Computed values

IrO2 (space group P42/mnm) (biaxially strained by -4.5% in the (001) plane, cell otherwise fixed) was studied in PET-OMAD-S (machine-learned potential), where its energy relative to the unstrained cell equals 89.77 meV/atom and its mean in-plane stress, positive in tension equals -33.95 GPa.
CeYCo4Si4 (space group C2/m) (under biaxial strain of -1% in the (001) plane) was studied in PET-OMat-S (machine-learned potential), where its energy relative to the unstrained cell equals 2.536 meV/atom and its mean in-plane stress, positive in tension equals -2.772 GPa.
Within SevenNet-0 (machine-learned potential), Sc2InN3 (space group C2/m) (under biaxial strain of -0.8% in the (001) plane) is found to have an energy relative to the unstrained cell of 1.598 meV/atom and a mean in-plane stress, positive in tension of -2.735 GPa.
Within PET-OMat-S (machine-learned potential), Mg6S4TeSe (space group P3) (under biaxial strain of -1.2% in the (0001) plane) is found to have an energy relative to the unstrained cell of 1.832 meV/atom and a mean in-plane stress, positive in tension of -0.981 GPa.
Within GGA-PBEsol, ordered In0.5Ga0.25Al0.25Sb (space group P-4m2) (under biaxial strain of +2.4% in the (001) plane) is found to have an energy relative to the unstrained cell of 7.038 meV/atom and a mean in-plane stress, positive in tension of 1.422 GPa.
ordered AlP0.5As0.5 (space group P-4m2) (+2% strain applied along the [110] axis) was studied in MACE-MPA-0 (machine-learned potential), where its energy relative to the unstrained cell equals 1.954 meV/atom and its uniaxial stress, positive in tension equals 1.456 GPa.
Within CHGNet 0.3.0 (machine-learned potential), GaAl2P3 (space group Cm) (+4.5% uniaxial deformation along [001], cell otherwise fixed) is found to have an energy relative to the unstrained cell of 12.61 meV/atom and a uniaxial stress, positive in tension of 4.422 GPa.
Within MACE-MPA-0 (machine-learned potential), La2YLuO6 (space group P3m1) (under biaxial strain of -2.25% in the (0001) plane) is found to have an energy relative to the unstrained cell of 11.82 meV/atom and a mean in-plane stress, positive in tension of -5.834 GPa.
Within PET-OMAD-S (machine-learned potential), Al2O3 (space group R3m) (under biaxial strain of -3% in the (0001) plane) is found to have an energy relative to the unstrained cell of 32.41 meV/atom and a mean in-plane stress, positive in tension of -20.19 GPa.
Within PET-MAD-S 1.6 (machine-learned potential), SnGe2N4 (space group R3m) (under biaxial strain of +0.8% in the (0001) plane) is found to have an energy relative to the unstrained cell of 2.115 meV/atom and a mean in-plane stress, positive in tension of 3.813 GPa.
Ga2AlP3 (space group P3m1) (+1.2% strain applied along the [1-100] axis) was studied in GGA-PBEsol, where its energy relative to the unstrained cell equals 1.196 meV/atom and its uniaxial stress, positive in tension equals 1.581 GPa.
Within PET-OMAD-S (machine-learned potential), Ca2In (space group Pnma) (under biaxial strain of -1% in the (001) plane) is found to have an energy relative to the unstrained cell of 1.211 meV/atom and a mean in-plane stress, positive in tension of -0.644 GPa.